reaction Ru(acac)2(CO)2* + O* → Ru(acac)2(CO)* + CO2* on Ru(10-15), acac: acetylacetonate; r2SCAN+rVV10//rev-vdW-DF2 (remark: the same calculation in rev-vdW-DF2 missed its lab check; only an estimate, as no saddle converged); activation energy relative to the separately adsorbed reactants: 1.76 eV
CH3C(C)O* + O* → CH2C(C)O* + OH* on Mo(110); r2SCAN+rVV10//rev-vdW-DF2 (remark: the same calculation in rev-vdW-DF2 missed its lab check); activation energy relative to the separately adsorbed reactants: 1.52 eV